Computed values

r2SCAN predicts that Ir2TaIn [P4/mmm, #123] has a resistivity times mean free path along worst axis of 9.87 ×10⁻¹⁶ Ω m².
r2SCAN gives MgAgInSn [Cm, #8] a resistivity times mean free path along worst axis of 33.6 ×10⁻¹⁶ Ω m².
r2SCAN gives Y3FeIn2Al3 [P-62m, #189] a resistivity times mean free path along worst axis of 52.7 ×10⁻¹⁶ Ω m².
r2SCAN gives CsCoOsP2 [I-4m2] a resistivity times mean free path along worst axis of 303 ×10⁻¹⁶ Ω m².
r2SCAN predicts that CaCoRhAs2 [I-4m2] has a resistivity times mean free path along worst axis of 31.1 ×10⁻¹⁶ Ω m².
r2SCAN predicts that CePdZn [P-62m, #189] has a resistivity times mean free path along worst axis of 29.4 ×10⁻¹⁶ Ω m².
r2SCAN gives YRuGa2 [P21/m, #11] a resistivity times mean free path along worst axis of 23.1 ×10⁻¹⁶ Ω m².
r2SCAN predicts that ZnGe2As3 [Cc] has a resistivity times mean free path along worst axis of 60.7 ×10⁻¹⁶ Ω m².
r2SCAN gives TiNi2P2 [P-3m1, #164] a resistivity times mean free path along worst axis of 14.1 ×10⁻¹⁶ Ω m².
r2SCAN predicts that Ca2Ir3Zn [R-3m, #166] has a resistivity times mean free path along worst axis of 21.2 ×10⁻¹⁶ Ω m².
r2SCAN gives NbRh [Amm2, #38] a resistivity times mean free path along worst axis of 35.0 ×10⁻¹⁶ Ω m².
r2SCAN gives V5Cr4Fe [P4/mmm, #123] a resistivity times mean free path along worst axis of 13.8 ×10⁻¹⁶ Ω m² and a spin polarisation of current of -33 %.
r2SCAN predicts that Ca3Ni7In2 [R-3m, #166] has a resistivity times mean free path along worst axis of 20.2 ×10⁻¹⁶ Ω m².
r2SCAN gives Ba2Pt6InAl [R-3m, #166] a resistivity times mean free path along worst axis of 167 ×10⁻¹⁶ Ω m².
r2SCAN gives AgAu7Zn2 [I4/mmm, #139] a resistivity times mean free path along worst axis of 12.3 ×10⁻¹⁶ Ω m².
r2SCAN gives MgIn12Ga6 [R-3, #148] a resistivity times mean free path along worst axis of 15.3 ×10⁻¹⁶ Ω m².